First-principles data

(11-20)-oriented Al5P3N2 surface in #160, slab thickness = 5.4 Å | DFT-r2SCAN (remark: doubtful: it includes the strain energy of another functional's geometry) | surface energy: 0.85 J/m2
(001)-oriented cobalt monoboride surface in #62, slab thickness = 5.8 Å | DFT-PBEsol | surface energy: 3.56 J/m2
(010)-oriented Sn2Pb3S5 surface in #12, slab thickness = 11.7 Å | SCAN (remark: doubtful: it includes the strain energy of another functional's geometry) | surface energy: 0.11 J/m2
InGa3AlP5 in R3m, (11-20) surface, 7.8 Å film | DFT-PBEsol | surface energy: 0.81 J/m2